First-principles data

formula & space group & system & theory & remark & result \\
\hline
one Pb atom on free-standing monolayer 1T-HfSe2 with two Se vacancies, one in each face and as close as they can be & - & - & r2SCAN+rVV10 & this method missed its lab check; may not be converged; the empty opening is metastable & E$_{TS}$ − E$_{free}$ atom for penetration through the sheet -2.44 eV; E$_{f}$ of the penetration transition state (μ_Pb = bulk Pb) 0.67 eV; energy change from an adatom on the pristine sheet to the transition state for crossing the sheet -0.58 eV \\
Zr_Cu substitutional defect at the Σ5 (310)[001] symmetric tilt GB in CuAl$_{2}$ (θ) & - & Cu substitutional site, 1.2 Å off the boundary plane, 1 solute/0.91 nm² & r2SCAN & not checked against measurements; may depend strongly on the coverage; it has split into two defects; the solute relaxes over 1 Å off that site & bulk-to-segregation-site energy difference for the solute, substitutional in bulk CuAl$_{2}$ as reference (negative = exothermic segregation) -1.57 eV \\
rutile GeO$_{2}$ & - & $\mathrm{Fe_{Ge}}$, ground-state configuration in each charge state & HSE06 & not checked against measurements & relaxation volume ΔV$_{rel}$ of the +1 charge state, Fermi energy at the valence band edge -0.5 Å3; trace of the relaxation volume tensor for q = +1, E$_{F}$ at the CBM 8.0 Å3 \\
reaction in which HO$_{2}$⁻ in water oxidizes the silicon–silicon bond of the Si model cluster SiH(SiH$_{3}$)F-SiH$_{3}$ & - & 1 M etchant, +3 explicit H2O, multi-step oxidation & ωB97M-V/SMD//B3LYP-D4 & this method missed its lab check; another of the molecules may react from a side branch more easily & gas-phase electronic contribution to ΔG‡ at 25 °C 14.7 kJ/mol; continuum solvation correction ΔΔG_solv to the free-energy barrier at 25 °C 20.1 kJ/mol; ZPE contribution to ΔG‡ at 25 °C -5.0 kJ/mol; thermal enthalpy component of the free energy barrier at 25 °C -2.0 kJ/mol; entropic component of the activation free energy (−TΔS, 25 °C) 5.0 kJ/mol \\
*SiICH2CHCH2 → *SiCH2CHCH2 + *I on the Co/Si-terminated CoSi2(110) facet & - & - & r2SCAN+rVV10//rev-vdW-DF2 & the same calculation in rev-vdW-DF2 missed its lab check; the surface itself rearranges & E$_{a}$ from the adsorbed reactant 0.42 eV \\
glassy MgAl$_{2}$O$_{4}$ & - & reaction Al-O + HF → Al-F + H-O of one molecule with one Al-O bond, at one 1.73 Å bond picked as typical, with the attacked Al bonded to 4 O, and the leaving O to 2 Al and 2 Mg at angles of 118°, 127° and 130° to the bond, before the molecule comes & r2SCAN+rVV10 & a learned potential made the glass & Bader charge on the attacked Al atom 2.48 e; net Bader charge on the departing O -1.68 e \\
amorphous In-Ga-O with In:Ga = 1:5 & - & Ga atom (bonded to 4 O; to 5 O without the defect; 3.48 Å from the defect) at an O vacancy (charge +2; the missing O was bonded to 1 In and 2 Ga; nearest metals Ga at 2.1 Å, Ga at 2.3 Å, In at 2.4 Å, Ga at 3.1 Å and Ga at 3.2 Å) & HSE06 on r2SCAN geometries & such values missed their lab check; a learned potential made the glass; includes a lasting rearrangement of the glass & quadrupole interaction constant C_Q of the ⁷¹Ga nucleus 34.6 MHz \\
cubic diamond (C) & - & $\mathrm{V_{C}}$-$\mathrm{S_{C}}$ complex, charge -1, spin 1/2, about D3d symmetry, nucleus: C with 4 C at 1.53 to 1.55 Å, 4.08 Å from the atom with the most spin, mean of 12 alike & PBEsol on HSE06 geometries & - & isotropic HFCC for ¹³C 4.72 MHz; dipolar part of the ¹³C hyperfine interaction, (A∥ − A$_{iso}$)/2 0.40 MHz; spin density integrated over the atom's Voronoi cell 0.003 electrons \\
wurtzite ZnO & P63mc & B on Zn's site, charge +1 & PBEsol (partly with r2SCAN force constants) + T-matrix & not checked against measurements; the defect's scattering is probably a little low; a charged defect's resonance can depend on the cell's size & lowest frequency of resonant phonon scattering, identified from phase shifts, sharp or broad 4.8 THz \\
cubic In$_{2}$O$_{3}$ & - & $\mathrm{Ga_{In}}$-$\mathrm{Al_{In}}$ complex, charge +1, spin 1/2, on the In site with 6 O at a mean 2.18 Å and the In site with 6 O at a mean 2.19 Å, about C1 symmetry, nucleus: Ga with 5 O at 1.91 to 2.06 Å, part of the defect, 2.71 Å from the atom with the most spin & HSE06 & the isotropic part lacks core polarization & gallium-69 hyperfine parameter along the principal axis of weakest coupling -44.9 MHz; intermediate-magnitude principal value of the ⁶⁹Ga hyperfine tensor -45.4 MHz; largest-magnitude principal value of the ⁶⁹Ga hyperfine tensor -48.6 MHz \\
CH$_{3}$CH(CH$_{3}$)NH* → CH$_{3}$CH(CH$_{3}$)N* + H* on the Al-terminated NiAl(100) surface & - & - & rev-vdW-DF2 & - & d$_{TS}$(N-H), breaking bond 1.62 Å; magnitude of the imaginary vibrational wavenumber at the saddle point, slab kept rigid 1293 cm^-1; net adsorbate charge at the transition state from Bader analysis -1.84 e; zero-point energy contribution to the forward activation barrier -0.23 eV \\
organosilicate glass (SiCOH) with one methyl group to three Si (modelled as Si30C10O55H30) & - & reaction Si-O + HBr → Si-Br + H-O of one molecule with one Si-O bond, at one 1.62 Å bond picked as typical, with the attacked Si bonded to 4 O, and the leaving O to 2 Si at an angle of 137° to the bond & transition-state theory on r2SCAN+rVV10 & not checked against measurements; the glass is a bond-switching model; rough, as the saddle's unstable mode wasn't resolved; the attacked bond doesn't fully break; no tunnelling or back reaction & log₁₀ A (pre-exponential factor A in s⁻¹, with zero-point correction, 900 °C) 11.9 \\